## wurtzite GaN (P63mc), Sc on Ga's site next to a vacancy of N, net spin 0 μB at charge +3 and 1 μB at charge +2, in a metastable form at charge +2
DFT-HSE06 results
remark: the pair isn't bound at some charges
mass-weighted displacement ΔQ between the charge states (+3/+2): 6.23 amu^½ Å
largest displacement of an atom between the charge states (+3/+2): 0.76 Å

## amorphous InGaO_x (In/Ga = 1/5), O atom (neighbours Ga at 1.85 Å (which has 3 O), Ga at 1.93 Å (5 O), Ga at 2.04 Å (6 O); 3.45 Å from the defect) at interstitial H (charge 0; as a hydroxyl; nearest metals Ga at 2.1 Å, Ga at 2.4 Å, In at 2.7 Å, Ga at 2.7 Å and Ga at 3.3 Å)
LAK on r²SCAN geometries results
remark: not checked against measurements; a learned potential made the glass; this form is never the stable one in HSE06
isotropic ¹⁷O hyperfine coupling: -52.5 MHz
principal ¹⁷O hyperfine value (smallest in size): -40.4 MHz
principal ¹⁷O hyperfine value (middle in size): -41.0 MHz
principal ¹⁷O hyperfine value (largest in size): -76.2 MHz

## baddeleyite (ZrO2), interstitial chlorine atom, Δμi = 0 for all elements, relative to the elemental phases
rev-vdW-DF2 with HSE06 band edges results
remark: a lower state may be missing; not checked against measurements
formation energy with Fermi level in mid gap: 3.04 eV
most stable charge with Fermi level in mid gap: -1 e

## PdAl2 (Fm-3m)
DFT-PBEsol results
remark: not checked against measurements
squared Drude plasma energy: 70.1 eV²

## the gas-phase reaction Ti(C5Me5)F3 → Ti(C5Me5)F2 + F
r²SCAN-D4//PBE0-D3(BJ) results
bond dissociation enthalpy at 298 K: 564.9 kJ/mol

## monoclinic HfO2(001) after amination, with bridge-bonded NH2 at 3.8 nm⁻² and bridge-bonded OH at 3.8 nm⁻², surface O atom (bonded to H and 2 Hf, and to Hf of the adsorbate; donating an H bond to O; 0.9 Å below the adsorbate-free surface's top heavy atom) beside the adsorbed product of the step N-H* + Hf(NMe2)4 → N-Hf(NMe2)3* + HNMe2, coverage = 0.95/nm2
PBEsol ΔSCF on r²SCAN+rVV10 geometries results
remark: its lab check passed, but had no case like this; the surface is metastable, as it has a lower form; the product may have lower forms
core-level O 1s binding energy (from the vacuum level of the adsorbate-free surface, calibrated to one measured line): 535.95 eV
core-level O 1s binding-energy shift (relative to the substrate's own line): 1.14 eV

## lone titanium atom on a free-standing one-layer 1H-MoS2 membrane with one missing S atom in the top face
rev-vdW-DF2 on r²SCAN+rVV10 geometries results
remark: not checked against measurements; the top is a crossing of two electronic states; assumes that the spin changes freely
barrier to pass through the sheet from where it lands (from above): 4.77 eV
barrier to pass through the sheet from where it lands (from below): 2.36 eV

## non-crystalline In–Ga–Zn oxide with [In]:[Ga]:[Zn] = 3:1:1, O atom (neighbours Ga at 1.87 Å (which has 5 O), In at 2.18 Å (5 O), In at 2.25 Å (6 O), In at 2.30 Å (5 O)), sample 3, generated by quenching, no defect introduced
LAK ΔSCF on r²SCAN geometries results
remark: not checked against measurements; a learned potential made the glass
core-level O 1s binding-energy shift (relative to its element's mean in the defect-free film): 0.37 eV

## gas-phase dissociative electron attachment e⁻ + NbF4(NHMe) → NbF4⁻ + NHMe
ωB97M-V//ωB97X-D3(BJ) results
remark: not checked against measurements
thermochemical threshold energy at 0 K: 1.58 eV

## gas-phase dissociative ionization e⁻ + ZnCl(Me-amd) → ZnCl⁺ + Me-amd + 2 e⁻, Me-amd: N,N'-dimethylacetamidinato
r²SCAN-D4//ωB97X-D3(BJ) results
remark: not checked against measurements
thermochemical threshold energy at 0 K: 12.64 eV

## SiH(GeH3)2–GeH3 + H2O (aqueous Si–Ge cleavage, SiGe cluster model), pure water, 3 explicit water molecules added, via the associative pathway
LC-ωPBE-D3(BJ)/SMD//B3LYP-D4 results
remark: this method missed its lab check; ωB97M-V's barriers for Ge and SiGe are far above those from measured etch rates
Gibbs energy barrier at 25 °C (largest rise from the reactants or any minimum reached first): 133.0 kJ/mol
log10 of the Eyring rate per bond in s⁻¹ (25 °C, in pure water): -10.5

## an O vacancy in amorphous In-Ga oxide (In:Ga = 2:1), 180-atom sample no. 3
DD-PBE0 + transition-state theory with r²SCAN prefactors results
remark: a learned potential made the glass; not checked against measurements
activation energy of the defect's diffusivity (charge +2, 100 to 400 °C): 1.32 eV
log10 of the diffusivity's Arrhenius prefactor in cm²/s (charge +2, 100 to 400 °C): 0.1

## anatase cell of 16 TiO2 units in which tantalum replaces 1 of the titanium atoms and nitrogen replaces 1 of the oxygen atoms, lowest arrangement found, stress-free, space group Pm, the ideal anatase cell's axes a ≤ b, single domain at 0 K and fixed strain
DFT-PBEsol results
remark: the same calculation in r2SCAN+rVV10 missed its lab check
permittivity between fields of ±1 MV/cm (along b): 66.8
polarization induced by 1 MV/cm (along b, in the stiffer sense): 5.80 μC/cm²
energy density stored at 1 MV/cm (along b, in the stiffer sense): 2.88 J/cm³
polarization induced by 1 MV/cm (along b, in the softer sense): 5.85 μC/cm²
energy density stored at 1 MV/cm (along b, in the softer sense): 2.90 J/cm³

## the reactant complex of the gas-phase reaction Al(CH3)3 + Si(OH)2(OSiH3)2 → Al(OSi(OH)(OSiH3)2)(CH3)2 + CH4, singlet; second reactant: a molecular model of a geminal silanol; surface modeled: silica
PW6B95-D3(BJ)//ωB97X-D3(BJ) results
remark: not checked against measurements
enthalpy at 298 K relative to the separated reactants: -79.6 kJ/mol

## Σ9 symmetric tilt CSL boundary in fcc Al with boundary plane (114) and misorientation axis [1-10]
DFT-r2SCAN results
remark: this method missed its lab check
grain boundary energy: 0.528 J/m²
excess volume per area: 0.39 Å

## low-density amorphous structure of InGaZnO4 at 5.24 grams per cubic centimetre, O atom (neighbours Ga at 1.85 Å (which has 4 O), Ga at 1.86 Å (4 O), In at 2.14 Å (5 O)), sample 7, generated by quenching, no defect introduced
DFT-r2SCAN results
remark: not checked against measurements; a learned potential made the glass
initial-state O 1s binding-energy shift (relative to its element's mean in the defect-free film): 0.28 eV

## F_O substitutional defect in an Pt(111)/amorphous HfO2/Pt(111) metal-insulator-metal stack, interface 1, 2.7 Å from the electrode's outermost plane, site bonded to 2 Hf and 1 Pt, 9.9×10¹³ /cm²
DFT-HSE06 results
remark: one site in one model; run without spin
number of Bader electrons that the electrode gains from the defect: 0.45
Bader charge of the F atom: -0.81 e

## antipolar Pbca-Hf0.5Zr0.5O2 with 6.25% of the host cations replaced by silicon, in-plane lattice fixed to the polar phase's (111) plane at 0% biaxial strain, most stable orientation of this phase, one Hf15Zr15Si2O64 special quasirandom structure
DFT (LDA) results
remark: not checked against measurements
energy relative to the polar Pca21 film: 10.7 meV per formula unit

## the gas-phase dissociative electron attachment e⁻ + Ni(OH)(acac) → Ni(OH)⁻ + acac, acac: acetylacetonato
PBE0-D3(BJ)//ωB97X-D3(BJ) results
remark: not checked against measurements; a ground state's spin is unsure
thermochemical threshold energy at 0 K: 3.10 eV

## amorphous TiO2 with 4.1 OH/nm², reaction C3H9Si* + H2O → C3H10OSi + H* at a full inhibitor layer of (dimethylamino)trimethylsilane (bound by SiMe3(NMe2) + H* → SiC3H9* + C2H7N; 3.4 per nm²), in-plane cell area 1.46 nm², pressure of the gas 10 Pa
transition-state theory on optB88-vdW//r²SCAN+rVV10 results
remark: r2SCAN+rVV10 missed its lab check on layers' densities and losses; one patch of a glass that a learned potential made; with estimated vibrations
log10 of the net rate per site in s⁻¹, ignoring competing reactions (150 °C): -8.9
log10 of the net rate per site in s⁻¹, ignoring competing reactions (250 °C): -7.0
log10 of the net rate per site in s⁻¹, ignoring competing reactions (350 °C): -5.8
log10 of the net rate per site in s⁻¹, ignoring competing reactions (450 °C): -4.8

## a Ge dangling bond (backed by two Ge and one O) near the interface of SiO2 on Ge(001), 0.6 Å into the Ge from interface 1, total charge 0, reaction: Ge• + H2 → Ge-H + H
HISS results
remark: one path at one site in one model; the released atom ends up bonded, not free; not checked against measurements
forward barrier: 1.02 eV

## free pair of neutral zinc and xenon atoms, spin treatment: unrestricted, state: lowest found
scalar-relativistic r²SCAN results
net number of unpaired spins (3.75 Å apart): 0.00

## the gas-phase dissociative electron attachment e⁻ + Fe(CO)3(OH2) → Fe(CO)3⁻ + H2O
r²SCAN-D4//ωB97X-D3(BJ) results
remark: not checked against measurements; a ground state's spin is unsure
thermochemical threshold energy at 0 K: -1.05 eV

## the reaction MoF6* + Si* → MoF5* + SiF* on Mo(110) precovered with 10.7 Si per nm², 1.12 nm² cell
r²SCAN+rVV10//rev-vdW-DF2 results
remark: the same calculation in rev-vdW-DF2 missed its lab check on clean surfaces' barriers; the surface itself rearranges; an adsorbed state may be short-lived; only an estimate, as no saddle converged; further bonds break past the saddle
activation barrier from the separately adsorbed reactants: 0.43 eV